Within PET-OMAD-S (machine-learned potential), V5S4 [I4/m] (-0.5% uniaxial strain along [001]) is found to have an energy relative to the unstrained cell of 0.274 meV/atom and a uniaxial stress, positive in tension of -1.284 GPa.
ordered In0.75Ga0.25As [Amm2, #38] (+1.5% equibiaxial strain in (001)) was studied in PET-MAD-S 1.6 (machine-learned potential), where its energy relative to the unstrained cell equals 3.557 meV/atom and its mean in-plane stress, positive in tension equals 1.325 GPa.
VTi2Si3C6 [P3m1, #156] (+2% [11-20] uniaxial strain) was studied in MACE-MPA-0 (machine-learned potential), where its energy relative to the unstrained cell equals 2.932 meV/atom and its uniaxial stress, positive in tension equals 4.018 GPa.
Within HSE06+D3(BJ), laitakarite (Bi4Se3) [R-3m] (-1.2% uniaxial strain along [0001]) is found to have an energy relative to the unstrained cell of 0.474 meV/atom and a uniaxial stress, positive in tension of -0.457 GPa.
Within Stillinger-Weber (force field), ordered Hg0.5Zn0.5S0.5Se0.5 [R3m, #160] (+3% equibiaxial strain in (0001)) is found to have an energy relative to the unstrained cell of 15.26 meV/atom and a mean in-plane stress, positive in tension of 3.425 GPa.
VCoSi [Pnma, #62] (+3% biaxial strain parallel to (010), zero out-of-plane strain) was studied in MACE-MPA-0 (machine-learned potential), where its energy relative to the unstrained cell equals 26.91 meV/atom and its mean in-plane stress, positive in tension equals 11.05 GPa.
β-quartz SiO2 (+1.2% [0001] uniaxial strain) was studied in PBEsol, where its energy relative to the unstrained cell equals 0.680 meV/atom and its uniaxial stress, positive in tension equals 1.206 GPa.
Within EAM (force field), purple plague (AuAl2) [Fm-3m, #225] (-1% [110] uniaxial strain) is found to have an energy relative to the unstrained cell of -7.981 meV/atom and a uniaxial stress, positive in tension of 0.937 GPa.
KO [Cmce, #64] (-1.5% [100] uniaxial strain) was studied in PET-MAD-S 1.6+D3(BJ) (machine-learned potential), where its energy relative to the unstrained cell equals 0.725 meV/atom and its uniaxial stress, positive in tension equals -0.840 GPa.
Within MACE-MPA-0+D3(BJ) (machine-learned potential), SrBi2O6 [P-31m, #162] (+2% [11-20] uniaxial strain) is found to have an energy relative to the unstrained cell of 2.184 meV/atom and a uniaxial stress, positive in tension of 2.163 GPa.
Pd4InGa5 [Cm] (+4.5% shear strain between [010] and [100]) was studied in PET-OMat-S (machine-learned potential), where its energy relative to the unstrained cell equals 3.168 meV/atom and its shear stress equals 1.307 GPa.
Within vdW-DF2, ordered CaHf0.5Ti0.5O3 [I4/m, #87] (+2.4% [100] uniaxial strain) is found to have an energy relative to the unstrained cell of 4.150 meV/atom and a uniaxial stress, positive in tension of 4.488 GPa.